| formula | symmetry | theory | result |
|---|---|---|---|
| tolovkite (IrSbS) | P213 | r2SCAN meta-GGA | band gap pressure coefficient 6.4 meV/GPa; calculated ∂Eg/∂(ln V) -0.98 eV; calculated volume deformation potential of the minimum direct band gap -0.79 eV; bulk modulus B 151 GPa |
| Fe4Rh5 | I4/mmm | r2SCAN meta-GGA | net magnetization 1.68 Bohr magnetons per atom |
| Y2In3 | Cmce | r2SCAN meta-GGA | unscreened Drude plasma energy 3.64 eV; minimum Drude plasma frequency over polarization directions 2.58 eV; lowest plasmon energy 12.16 eV; fraction of incident sunlight absorbed by an opaque specimen 45 %; daylight transmission at 10 nm thickness 25 %; spectral extent of optical hyperbolicity 0.00 eV |
| MgRh5Al6 | Immm | r2SCAN meta-GGA | g(EF) 0.30 per eV per atom |
| Sc3Ni2In3 | P-62m | r2SCAN meta-GGA | calculated electronic band gap 0.00 eV |
| Zr2NiIr | P21/m | r2SCAN meta-GGA | resistivity–mean free path product along the worst axis 17.2 ×10⁻¹⁶ Ω m² |
| Ba3(CN2)2 | Immm | r2SCAN meta-GGA | volume-normalized absorption cross section of a small nanosphere in water (400–700 nm) 27 μm²/μm³; volume-normalized absorption cross section of a small nanosphere in water (700–1350 nm) 19 μm²/μm³ |
| La2MgFeO6 | C2/m | r2SCAN+U shifted to the HSE06 gap | calculated blueshift of the absorption onset from the bandgap 0.02 eV; direct-transition absorption onset at α = 10 × 10⁴ cm⁻¹ 3.01 eV; direct absorption coefficient at 589 nm 0.00 per μm; ideal solar cell efficiency for a 0.5 μm thick absorber with direct absorption only 11.6 % |